Computed values

- CaFeCoP2 [I-4m2]: GGA-PBEsol DOS within ~0.2 eV of EF 0.560 states/eV per atom
- Mn5Li2Si4O14 [P1, No. 1]: PBE+U volume per atom 11.9 Å^3/atom
- V2InLaO8 [I-4m2, No. 119]: GGA-PBEsol (remark: doubtful) hole effective mass mh* harmonically averaged over directions 1.703 m_0
- LiTlZn2H6 [P4/mmm], at 5 GPa: PET-OMat-S (machine-learned potential) volume per atom 9.8 Å^3/atom
- ZnB2CSi [Pmn2_1, No. 31], at 1.5 GPa: LDA (remark: doubtful: it relaxed to a cell whose proportions differ from the given one's by over 8%) volume per atom 11.7 Å^3/atom
- ZnLiInS2 [I-4m2, No. 119]: PET-OMat-S (machine-learned potential) volume per atom 20.9 Å^3/atom
- ordered ScIn0.5Ga0.5O3 [R3, No. 146], +0.5% biaxial strain in the (0001) plane: r²SCAN (remark: doubtful) hole effective mass mh* harmonically averaged over directions 2.280 m_0
- Ge2SSe, sheet: HSE06@PBE electron affinity 3.13 eV